Computed values

We ran r²SCAN + T-matrix and Boltzmann transport on a B interstitial (B(i)) in 3C-carborundum (F-43m) (defects of charge +1 at 1 × 10²⁰ cm⁻³, no scattering by free electrons or holes) (remark: this method missed its lab check on dopants that give free carriers; the defect's scattering is probably a little low) and found that its average defect scattering rate of 2 THz phonons from the force-constant difference alone is 0.077 ns⁻¹, its average defect scattering rate of 3 THz phonons from the force-constant difference alone is 0.45 ns⁻¹, its average defect scattering rate of 4 THz phonons from the force-constant difference alone is 1.7 ns⁻¹, its average defect scattering rate of 6 THz phonons from the force-constant difference alone is 19 ns⁻¹, its average defect scattering rate of 8 THz phonons from the force-constant difference alone is 110 ns⁻¹ and its average defect scattering rate of 12 THz phonons from the force-constant difference alone is 99 ns⁻¹.
We ran HSE06 (partly with r²SCAN force constants) + T-matrix and Boltzmann transport on Ge on the Zn site (Ge(Zn)) in wurtzite zinc monoxide (defects of charge +2 at 1 × 10²⁰ cm⁻³, no scattering by free electrons or holes) (remark: the same calculation in r2SCAN missed its lab check on dopants that give free carriers; the defect's scattering is probably a little low; the longest shear waves are probably too slow) and found that its average defect scattering rate of 0.5 THz phonons from the force-constant difference alone is 0.010 ns⁻¹ and its average defect scattering rate of 1 THz phonons from the force-constant difference alone is 0.19 ns⁻¹.
When Mo on the Ga site (Mo(Ga)) in α-gallia (defects of charge +3 at 1 × 10²⁰ cm⁻³, no scattering by free electrons or holes) is calculated with r²SCAN + T-matrix and Boltzmann transport (remark: this method missed its lab check on dopants that give free carriers; the defect's scattering is probably a little low; the change in the bonds probably reaches beyond the atoms calculated), the average defect scattering rate of 1.5 THz phonons from the force-constant difference alone is 4.0 ns⁻¹, the average defect scattering rate of 2 THz phonons from the force-constant difference alone is 17 ns⁻¹, the average defect scattering rate of 3 THz phonons from the force-constant difference alone is 140 ns⁻¹, the average defect scattering rate of 4 THz phonons from the force-constant difference alone is 120 ns⁻¹, the average defect scattering rate of 6 THz phonons from the force-constant difference alone is 130 ns⁻¹ and the average defect scattering rate of 8 THz phonons from the force-constant difference alone is 140 ns⁻¹.
When a B interstitial (B(i)) in β-trisilicon tetranitride (defects of charge +1 at 1 × 10²⁰ cm⁻³, no scattering by free electrons or holes) is calculated with PBEsol (partly with r²SCAN force constants) + T-matrix and Boltzmann transport (remark: the same calculation in r2SCAN missed its lab check on dopants that give free carriers; the defect's scattering is probably a little low; this method makes the pure crystal's conductivity far too high), the average defect scattering rate of 2 THz phonons from the force-constant difference alone is 1.2 ns⁻¹, the average defect scattering rate of 3 THz phonons from the force-constant difference alone is 15 ns⁻¹, the average defect scattering rate of 4 THz phonons from the force-constant difference alone is 18 ns⁻¹, the average defect scattering rate of 6 THz phonons from the force-constant difference alone is 96 ns⁻¹, the average defect scattering rate of 8 THz phonons from the force-constant difference alone is 120 ns⁻¹ and the average defect scattering rate of 12 THz phonons from the force-constant difference alone is 140 ns⁻¹.
When Cu on the Al site (Cu(Al)) in zinc-blende aluminum monophosphide (F-43m) (defects of charge -2 at 1 × 10²⁰ cm⁻³, no scattering by free electrons or holes) is calculated with HSE06 (partly with r²SCAN force constants) + T-matrix and Boltzmann transport (remark: the same calculation in r2SCAN missed its lab check on dopants that give free carriers; the defect's scattering is probably a little low), the average defect scattering rate of 1 THz phonons from the force-constant difference alone is 0.037 ns⁻¹, the average defect scattering rate of 1.5 THz phonons from the force-constant difference alone is 0.20 ns⁻¹, the average defect scattering rate of 2 THz phonons from the force-constant difference alone is 0.71 ns⁻¹, the average defect scattering rate of 3 THz phonons from the force-constant difference alone is 9.3 ns⁻¹, the average defect scattering rate of 4 THz phonons from the force-constant difference alone is 70 ns⁻¹ and the average defect scattering rate of 6 THz phonons from the force-constant difference alone is 73 ns⁻¹.
When Mn on the Si site (Mn(Si)) in zinc-blende GeSi (ordered supercell, q = 0, 3 unpaired spins, defect density 1e20 cm⁻³) is calculated with PBEsol (partly with r²SCAN force constants) + T-matrix and Boltzmann transport (remark: the same calculation in r2SCAN missed its lab check; leaves out scattering by the defect's spin or reorientation; rough, as its electronic state depends on the k-points; the real, disordered material conducts heat much less well), the average defect scattering rate of 0.5 THz phonons from the force-constant difference alone is 0.43 ns⁻¹, the average defect scattering rate of 1 THz phonons from the force-constant difference alone is 16 ns⁻¹, the average defect scattering rate of 1.5 THz phonons from the force-constant difference alone is 370 ns⁻¹, the average defect scattering rate of 2 THz phonons from the force-constant difference alone is 120 ns⁻¹, the average defect scattering rate of 3 THz phonons from the force-constant difference alone is 88 ns⁻¹ and the average defect scattering rate of 4 THz phonons from the force-constant difference alone is 88 ns⁻¹.
We ran r²SCAN + T-matrix and Boltzmann transport on a B interstitial (B(i)) in wurtzite aluminium nitride (defects of charge +3 at 1 × 10²⁰ cm⁻³, no scattering by free electrons or holes) (remark: this method missed its lab check on dopants that give free carriers; the defect's scattering is probably a little low) and found that its average defect scattering rate of 2 THz phonons from the force-constant difference alone is 0.65 ns⁻¹, its average defect scattering rate of 3 THz phonons from the force-constant difference alone is 4.3 ns⁻¹, its average defect scattering rate of 4 THz phonons from the force-constant difference alone is 21 ns⁻¹, its average defect scattering rate of 6 THz phonons from the force-constant difference alone is 200 ns⁻¹, its average defect scattering rate of 8 THz phonons from the force-constant difference alone is 190 ns⁻¹ and its average defect scattering rate of 12 THz phonons from the force-constant difference alone is 190 ns⁻¹.
We ran HSE06 (partly with r²SCAN force constants) + T-matrix and Boltzmann transport on Li on the In site (Li(In)) in zinc-blende indium monoarsenide (defects of charge -2 at 1 × 10²⁰ cm⁻³, no scattering by free electrons or holes) (remark: the same calculation in r2SCAN missed its lab check on dopants that give free carriers; the defect's scattering is probably a little low; the change in the bonds probably reaches beyond the atoms calculated) and found that its average defect scattering rate of 0.5 THz phonons from the force-constant difference alone is 0.15 ns⁻¹, its average defect scattering rate of 1 THz phonons from the force-constant difference alone is 5.7 ns⁻¹, its average defect scattering rate of 1.5 THz phonons from the force-constant difference alone is 56 ns⁻¹ and its average defect scattering rate of 2 THz phonons from the force-constant difference alone is 42 ns⁻¹.
We ran PBEsol (partly with r²SCAN force constants) + T-matrix and Boltzmann transport on a Mg interstitial (Mg(i)) in zinc-blende aluminium arsenide (F-43m) (defects of charge +2 at 1 × 10²⁰ cm⁻³, no scattering by free electrons or holes) (remark: the same calculation in r2SCAN missed its lab check on dopants that give free carriers; the defect's scattering is probably a little low) and found that its average defect scattering rate of 0.5 THz phonons from the force-constant difference alone is 0.0074 ns⁻¹, its average defect scattering rate of 1 THz phonons from the force-constant difference alone is 0.17 ns⁻¹, its average defect scattering rate of 1.5 THz phonons from the force-constant difference alone is 1.3 ns⁻¹, its average defect scattering rate of 2 THz phonons from the force-constant difference alone is 13 ns⁻¹, its average defect scattering rate of 3 THz phonons from the force-constant difference alone is 90 ns⁻¹ and its average defect scattering rate of 4 THz phonons from the force-constant difference alone is 130 ns⁻¹.
When S on the O site (S(O)) in rock-salt magnesium monoxide (neutral point defects, number density 1·10²⁰ cm⁻³) is calculated with r²SCAN + T-matrix and Boltzmann transport (remark: this method missed its lab check), the average defect scattering rate of 2 THz phonons from the force-constant difference alone is 0.11 ns⁻¹, the average defect scattering rate of 3 THz phonons from the force-constant difference alone is 0.78 ns⁻¹, the average defect scattering rate of 4 THz phonons from the force-constant difference alone is 3.5 ns⁻¹, the average defect scattering rate of 6 THz phonons from the force-constant difference alone is 46 ns⁻¹, the average defect scattering rate of 8 THz phonons from the force-constant difference alone is 210 ns⁻¹ and the average defect scattering rate of 12 THz phonons from the force-constant difference alone is 190 ns⁻¹.
When interstitial Si in wurtzite GaN (P63mc) (charge +4, no free-carrier scattering, 1e20 defects/cm³) is calculated with PBEsol (partly with r²SCAN force constants) + T-matrix and Boltzmann transport (remark: the same calculation in r2SCAN missed its lab check on dopants that give free carriers; the defect's scattering is probably a little low), the average defect scattering rate of 1 THz phonons from the force-constant difference alone is 0.20 ns⁻¹, the average defect scattering rate of 1.5 THz phonons from the force-constant difference alone is 1.3 ns⁻¹, the average defect scattering rate of 2 THz phonons from the force-constant difference alone is 6.3 ns⁻¹, the average defect scattering rate of 3 THz phonons from the force-constant difference alone is 130 ns⁻¹, the average defect scattering rate of 4 THz phonons from the force-constant difference alone is 150 ns⁻¹ and the average defect scattering rate of 6 THz phonons from the force-constant difference alone is 170 ns⁻¹.
We ran r²SCAN + T-matrix and Boltzmann transport on Li on C's site in C (Fd-3m) (neutral, 3 unpaired electrons, 1e20 defects/cm³) (remark: this method missed its lab check; leaves out scattering by the defect's spin or reorientation; rough, as an atom is too loosely held to be harmonic) and found that its average defect scattering rate of 4 THz phonons from the force-constant difference alone is 3.8 ns⁻¹, its average defect scattering rate of 6 THz phonons from the force-constant difference alone is 9.9 ns⁻¹, its average defect scattering rate of 8 THz phonons from the force-constant difference alone is 130 ns⁻¹, its average defect scattering rate of 12 THz phonons from the force-constant difference alone is 44 ns⁻¹, its average defect scattering rate of 16 THz phonons from the force-constant difference alone is 110 ns⁻¹ and its average defect scattering rate of 24 THz phonons from the force-constant difference alone is 120 ns⁻¹.
We ran PBEsol (partly with r²SCAN force constants) + T-matrix and Boltzmann transport on B on the As site (B(As)) in zinc-blende gallium monoarsenide (defects of charge -2 at 1 × 10²⁰ cm⁻³, no scattering by free electrons or holes) (remark: the same calculation in r2SCAN missed its lab check on dopants that give free carriers; the defect's scattering is probably a little low) and found that its average defect scattering rate of 0.5 THz phonons from the force-constant difference alone is 0.0055 ns⁻¹, its average defect scattering rate of 1 THz phonons from the force-constant difference alone is 0.13 ns⁻¹, its average defect scattering rate of 1.5 THz phonons from the force-constant difference alone is 1.7 ns⁻¹, its average defect scattering rate of 2 THz phonons from the force-constant difference alone is 14 ns⁻¹, its average defect scattering rate of 3 THz phonons from the force-constant difference alone is 41 ns⁻¹ and its average defect scattering rate of 4 THz phonons from the force-constant difference alone is 3.0 ns⁻¹.
When N on Si's site in diamond cubic Si (Fd-3m) (neutral, 1 unpaired electron, N relaxed off the site, 1e20 defects/cm³) is calculated with HSE06 (partly with r²SCAN force constants) + T-matrix and Boltzmann transport (remark: the same calculation in r2SCAN missed its lab check; leaves out scattering by the defect's spin or reorientation; from a small supercell, whose images affect the defect strongly), the average defect scattering rate of 1 THz phonons from the force-constant difference alone is 0.12 ns⁻¹, the average defect scattering rate of 1.5 THz phonons from the force-constant difference alone is 0.71 ns⁻¹, the average defect scattering rate of 2 THz phonons from the force-constant difference alone is 2.8 ns⁻¹, the average defect scattering rate of 3 THz phonons from the force-constant difference alone is 36 ns⁻¹, the average defect scattering rate of 4 THz phonons from the force-constant difference alone is 95 ns⁻¹ and the average defect scattering rate of 6 THz phonons from the force-constant difference alone is 130 ns⁻¹.
We ran HSE06 (partly with r²SCAN force constants) + T-matrix and Boltzmann transport on a Cu interstitial (Cu(i)) in cubic gallium monophosphide (defects of charge +1 at 1 × 10²⁰ cm⁻³, no scattering by free electrons or holes) (remark: the same calculation in r2SCAN missed its lab check on dopants that give free carriers; the defect's scattering is probably a little low) and found that its average defect scattering rate of 0.5 THz phonons from the force-constant difference alone is 0.0026 ns⁻¹, its average defect scattering rate of 1 THz phonons from the force-constant difference alone is 0.055 ns⁻¹, its average defect scattering rate of 1.5 THz phonons from the force-constant difference alone is 0.45 ns⁻¹, its average defect scattering rate of 2 THz phonons from the force-constant difference alone is 3.2 ns⁻¹ and its average defect scattering rate of 3 THz phonons from the force-constant difference alone is 28 ns⁻¹.